Task: estimate the r2SCAN+rVV10 result for a shorted capacitor of wurtzite Al0.86Sc0.14N (0001) between MoSi2(110) electrodes (8 cation planes thick, ordered alloy with zigzag chains of the rarer cation, tetragonal MoSi2 strained to fit the film, abrupt single-domain model) (remark: the same calculation in HSE06 missed its lab check; the electrode is strained by up to 7.5%; an electrode reconstructed).
Answer: Schottky barrier for electrons ΦBn (P away from the contact) 1.80 eV, electron SBH at the interface on the head side of the polarization vector 2.06 eV, depth of the valence-band maximum below the electrode Fermi level (P away from the interface) 2.19 eV and p-type SBH (polarization into the interface) 1.93 eV

Task: estimate the RPBE on r2SCAN+rVV10 geometries result for a slab of hexagonal wurtzite Zn0.67Mg0.33O(0001) in contact on both sides with the N-terminated surface of short-circuited WN(0001) electrodes (monodomain layer 8 cation planes thick, lower-fraction cation ordered into zigzag chains, abrupt junctions, WN (NiAs prototype) strained to be commensurate with the layer) (remark: the same calculation in HSE06 missed its lab check; an electrode reconstructed; carriers spilled into the film in r2SCAN+rVV10, so barriers and fields reflect a pinned band edge, not the interface).
Answer: Schottky barrier for electrons ΦBn (P away from the contact) 1.93 eV, electron SBH at the interface on the head side of the polarization vector 1.44 eV, depth of the valence-band maximum below the electrode Fermi level (P away from the interface) -0.07 eV and p-type SBH (polarization into the interface) 0.42 eV

Task: estimate the HSE06 band edges on the r2SCAN+rVV10 line-up result for a shorted Hf0.5Zr0.5O2-based FeCAP (Pca21 phase, (111) orientation) with Rh(111) electrodes (6 cation planes thick, ordered alloy, fcc Rh strained to fit the film, abrupt single-domain model, polarization counted from cubic fluorite, with 1/2 F added for each outermost cation at its top interface, polarized toward the top interface) (remark: this method missed its lab check; rough, as the potential in the film isn't linear; the film became distorted at an interface).
Answer: Schottky barrier for electrons ΦBn (P away from the contact) 2.67 eV, electron SBH at the interface on the head side of the polarization vector 2.93 eV, depth of the valence-band maximum below the electrode Fermi level (P away from the interface) 3.16 eV and p-type SBH (polarization into the interface) 2.90 eV

Q: What does TASK on r2SCAN+rVV10 geometries give for a shorted Hf0.5Zr0.5O2-based FeCAP (Pca21 phase, (111) orientation) with Ir(111) electrodes (6 cation planes thick, ordered alloy, fcc Ir strained to fit the film, abrupt single-domain model, polarization counted from cubic fluorite, with 1/2 F added for each outermost cation at its top interface, polarized toward the top interface) (remark: the same calculation in HSE06 missed its lab check)?
A: The Schottky barrier for electrons ΦBn (P away from the contact) is 2.65 eV, the electron SBH at the interface on the head side of the polarization vector is 2.96 eV, the depth of the valence-band maximum below the electrode Fermi level (P away from the interface) is 2.72 eV and the p-type SBH (polarization into the interface) is 2.42 eV.

Task: estimate the PBEsol with a finer k-mesh on r2SCAN+rVV10 geometries result for tetragonal (P4mm) BaTiO3(001) sandwiched between short-circuited Pt(001) electrodes (film of 17 cation planes ending in BaO, fcc Pt taking the film's in-plane lattice, abrupt single-domain model, one complete La layer replacing the outermost cations at the top interface, top interface at the tail of P) (remark: the same calculation in HSE06 missed its lab check).
Answer: Schottky barrier for electrons ΦBn (P away from the contact) 0.83 eV, electron SBH at the interface on the head side of the polarization vector 1.01 eV, depth of the valence-band maximum below the electrode Fermi level (P away from the interface) 1.00 eV and p-type SBH (polarization into the interface) 0.82 eV

Q: What does TASK on r2SCAN+rVV10 geometries give for a RuAl(110)/FE-Hf0.5Zr0.5O2(001) (Pca2_1)/RuAl(110) junction at zero bias (short circuit) (8 cation planes thick, ordered alloy, CsCl-type RuAl strained to fit the film, abrupt single-domain model, polarization counted from cubic fluorite, with 1 O added for each outermost cation at its top interface, polarized away from the top interface) (remark: the same calculation in HSE06 missed its lab check; an electrode reconstructed)?
A: The Schottky barrier for electrons ΦBn (P away from the contact) is 2.09 eV, the electron SBH at the interface on the head side of the polarization vector is 2.11 eV, the depth of the valence-band maximum below the electrode Fermi level (P away from the interface) is 3.27 eV and the p-type SBH (polarization into the interface) is 3.24 eV.

Task: estimate the HSE06 band edges on the r2SCAN+rVV10 line-up result for a shorted capacitor of polar (Pca21) ZrO2 (111) between Ru(0001) electrodes (6 cation planes thick, hcp Ru strained to fit the film, abrupt single-domain model, polarization counted from cubic fluorite, with 1/2 O added and 1/2 H added for each outermost cation at its top interface, polarized toward the top interface) (remark: this method missed its lab check).
Answer: Schottky barrier for electrons ΦBn (P away from the contact) 2.11 eV, electron SBH at the interface on the head side of the polarization vector 2.72 eV, depth of the valence-band maximum below the electrode Fermi level (P away from the interface) 3.42 eV and p-type SBH (polarization into the interface) 2.82 eV